Calculated properties

When Na2TlHgCl6 [R3, rhombohedral] is calculated with r²SCAN+rVV10, the mean Bader atomic volume of sodium is 9.3 Å³, the mean Bader atomic volume of thallium is 23.2 Å³, the mean Bader atomic volume of mercury is 20.1 Å³ and the mean Bader atomic volume of chlorine is 32.5 Å³.

We ran r²SCAN on KLi6TaO6 [R-3m, rhombohedral] and found that its mean Bader atomic volume of potassium is 17.6 Å³, its mean Bader atomic volume of lithium is 2.9 Å³, its mean Bader atomic volume of tantalum is 9.1 Å³ and its mean Bader atomic volume of oxygen is 15.9 Å³.